Simulation summary

rhombohedral Cd2Hg2SSe3 [R3m, rhombohedral], P incorporated on the Se sublattice (P_Se) (next to 3 Cd and 1 Hg), 1 out of 12
functional: DFT-PBEsol
substitutional energy: 1.65 eV

tetragonal InGa2As2Sb [I-4m2, tetragonal], Si incorporated on the Ga sublattice (Si_Ga), 1 out of 10
functional: TM
remark: doubtful: it includes the strain energy of another functional's geometry
substitutional energy: 0.90 eV

L12 TiPt3 [Pm-3m, cubic], Au incorporated on the Ti sublattice (Au_Ti), 1 out of 8
functional: DFT (r2SCAN)
remark: doubtful
substitutional energy: 2.77 eV

rhombohedral AgAl6 [R-3m, rhombohedral], Pb incorporated on the Ag sublattice (Pb_Ag), 1 out of 4
functional: optB88-vdW
substitutional energy: 1.49 eV